First-principles data

Within ωB97X-D3(BJ), gaseous SiCpF2⁻ (singlet, rearranged, anion of: (cyclopentadienyl)difluorosilicon) is found to have a Hirshfeld charge of the silicon atom of 0.08 e and a partial charge per F atom (Hirshfeld) of -0.29 e. Within ωB97X-D3(BJ), gaseous SiH3(iPr-amd)⁻ (doublet, anion of: (N,N'-diisopropylacetamidinato)silane) (remark: the ion is at best metastable) is found to have a Hirshfeld charge of the silicon atom of 0.22 e, a minimum q_Hirshfeld among terminal H ligands of the central Si atom of -0.17 e, a maximum Hirshfeld charge among terminal H ligands on the Si center of -0.13 e, a Hirshfeld charge on the N,N'-diisopropylacetamidinato ligand of -0.78 e, a Si Hirshfeld spin population of 0.04 and a lowest Hirshfeld spin on a single terminal H at the Si centre of 0.00. Within ωB97X-D3(BJ), gaseous SiMe2I2 (name: diiododimethylsilane) is found to have a Hirshfeld charge of the silicon atom of 0.29 e, a Hirshfeld charge per methyl ligand of -0.06 e and a partial charge per I atom (Hirshfeld) of -0.09 e. Within ωB97X-D3(BJ), gaseous SiMe2(NEtMe) (name: (ethylmethylamido)dimethylsilicon) is found to have a Hirshfeld charge of the silicon atom of 0.26 e, a Hirshfeld charge per methyl ligand of -0.09 e, a sum of Hirshfeld atomic charges over the ethylmethylamido ligand of -0.07 e, a Si Hirshfeld spin population of 0.67, a Hirshfeld spin density on each methyl ligand of 0.09 and a Hirshfeld ρ_spin(NEtMe) of 0.15.